When Nb4V2Si5 in Ibam is calculated with r²SCAN, the E_f is -0.68 eV per atom.

When HgMg2Te3 in Cc is calculated with r²SCAN, the E_f is -0.76 eV per atom.

We ran r²SCAN on hP12-WB2 and found that its E_f is -0.33 eV per atom.

When Rh48OsW23 in Pm is calculated with r²SCAN, the E_f is -0.25 eV per atom.